Computed values

With PBEsol+DMFT at 600 K, paramagnetic, we obtain for Li$_{3}$FeO$_{4}$ (P2/c) (double counting: following, kelvin: 600) a paramagnet's gap by DMFT of 1.4 eV, a paramagnet's largest lasting local moment along one axis by DMFT of 2.8 μB and a largest instantaneous local moment along one axis by DMFT of 3.10 μB.

With PBEsol+DMFT at 600 K, paramagnetic, we obtain for CsFeO$_{2}$ (P4$_{1}$2$_{1}$2) (double counting: following, kelvin: 600) a paramagnet's gap by DMFT of 3.8 eV, a paramagnet's largest lasting local moment along one axis by DMFT of 4.6 μB and a largest instantaneous local moment along one axis by DMFT of 4.66 μB.

With PBEsol+DMFT at 600 K, paramagnetic, we obtain for SrLaTiO4 (I4mm) (double counting: following, kelvin: 600) a paramagnet's gap by DMFT of 0.0 eV, a mass enhancement by DMFT of 2.3, an electronic heat capacity coefficient γ by DMFT, per formula unit of 24.6 mJ/(mol K²), a paramagnet's largest lasting local moment along one axis by DMFT of 0.6 μB and a largest instantaneous local moment along one axis by DMFT of 1.33 μB.

With PBEsol+DMFT at 600 K with a fixed double counting, paramagnetic, we obtain for TiFeP (Pnma) (double counting: fixed, kelvin: 600) a paramagnet's gap by DMFT of 0.0 eV, a mass enhancement by DMFT of 1.3, an electronic heat capacity coefficient γ by DMFT, per formula unit of 9.6 mJ/(mol K²), a paramagnet's largest lasting local moment along one axis by DMFT of 0.3 μB and a largest instantaneous local moment along one axis by DMFT of 1.71 μB.

Calculations on LaNi$_{3}$ (R$\bar{3}$m) (double counting: fixed, kelvin: 600) with PBEsol+DMFT at 600 K with a fixed double counting, paramagnetic yield a paramagnet's gap by DMFT of 0.0 eV, a mass enhancement by DMFT of 1.6, an electronic heat capacity coefficient γ by DMFT, per formula unit of 17.7 mJ/(mol K²), a paramagnet's largest lasting local moment along one axis by DMFT of 0.1 μB and a largest instantaneous local moment along one axis by DMFT of 1.02 μB.

Calculations on B2 MnZn (Pm-3m) (double counting: fixed, kelvin: 600) with PBEsol+DMFT at 600 K with a fixed double counting, paramagnetic yield a paramagnet's gap by DMFT of 0.0 eV, a paramagnet's largest lasting local moment along one axis by DMFT of 3.2 μB and a largest instantaneous local moment along one axis by DMFT of 3.39 μB.

With PBEsol+DMFT at 600 K, paramagnetic, we obtain for Ba$_{2}$CoO$_{3}$ (P$\bar{1}$) (double counting: following, kelvin: 600) a paramagnet's gap by DMFT of 3.0 eV, a paramagnet's largest lasting local moment along one axis by DMFT of 2.8 μB and a largest instantaneous local moment along one axis by DMFT of 2.85 μB.

Calculations on Ti$_{3}$Fe$_{4}$Ge$_{4}$ (Immm) (double counting: fixed, kelvin: 600) with PBEsol+DMFT at 600 K with a fixed double counting, paramagnetic yield a paramagnet's gap by DMFT of 0.0 eV, a mass enhancement by DMFT of 2.6, an electronic heat capacity coefficient γ by DMFT, per formula unit of 122.8 mJ/(mol K²), a paramagnet's largest lasting local moment along one axis by DMFT of 1.1 μB and a largest instantaneous local moment along one axis by DMFT of 1.99 μB.

Calculations on VCo$_{5}$PdPt (Amm2) (double counting: fixed, kelvin: 600) with PBEsol+DMFT at 600 K with a fixed double counting, paramagnetic yield a paramagnet's gap by DMFT of 0.0 eV, a mass enhancement by DMFT of 2.1, an electronic heat capacity coefficient γ by DMFT, per formula unit of 95.1 mJ/(mol K²), a paramagnet's largest lasting local moment along one axis by DMFT of 1.0 μB and a largest instantaneous local moment along one axis by DMFT of 1.91 μB.

With PBEsol+DMFT at 600 K, paramagnetic, we obtain for alpha-trimanganese tetroxide (double counting: following, kelvin: 600) a paramagnet's gap by DMFT of 2.2 eV, a paramagnet's largest lasting local moment along one axis by DMFT of 4.8 μB and a largest instantaneous local moment along one axis by DMFT of 4.82 μB.

Calculations on Sr2CrRuO6 (R-3, #148) (double counting: following, kelvin: 600) with PBEsol+DMFT at 600 K, paramagnetic yield a paramagnet's gap by DMFT of 1.2 eV, a paramagnet's largest lasting local moment along one axis by DMFT of 2.8 μB and a largest instantaneous local moment along one axis by DMFT of 3.01 μB.

With PBEsol+DMFT at 600 K with a fixed double counting, paramagnetic, we obtain for MnNi$_{6}$CuH$_{2}$ (Fm$\bar{3}$m) (double counting: fixed, kelvin: 600) a paramagnet's gap by DMFT of 0.0 eV, a paramagnet's largest lasting local moment along one axis by DMFT of 3.7 μB and a largest instantaneous local moment along one axis by DMFT of 3.84 μB.